First-principles data

Compound & Symmetry & Case & Functional & Result \\
\hline
Be$_3$ZnS$_2$Se$_2$ & R3m & - & PBEsol & θ$_D$^el 452.2 K \\
Cs2PtCl2Br2 & Pmm2, no. 25 & - & r2SCAN & minimum optical phonon frequency ω$_{min}$ at the Γ point (imaginary modes negative) 51.13 cm-1; average ε$_∞$ 2.654; n$_{avg}$ (long-wavelength limit, mean over directions) 1.629 \\
LiCd2GaSe4 & I-4 & - & r2SCAN & average electron effective mass 0.16 m0 \\
ordered K$_{0.5}$Na$_{0.5}$PbBr$_3$ & R3 & +2.4% uniaxial strain along [1-100], other dimensions held & PBEsol & static dielectric constant κ 18.0 \\
TiRhNi2 & I4/mmm & - & LDA & DOS within ~0.2 eV of E$_F$ 1.358 states/eV per atom; avg. Fermi velocity v$_F$ 1.799 10⁵ m/s; spin polarization P close to the Fermi level -5.78 %; maximum atom-resolved spin moment 0.067 μ_B \\
ordered Hf$_{0.75}$Zr$_{0.25}$ & Cmmm & - & r2SCAN & average volume per atom 22.7 Å³/atom \\
CuAl$_7$ & Pmmm & - & PET-OMAD-S (machine-learned potential) & E$_{form}$ -0.01 eV atom⁻¹ \\
NbW & Cmmm & - & r2SCAN & bulk modulus K 245 GPa \\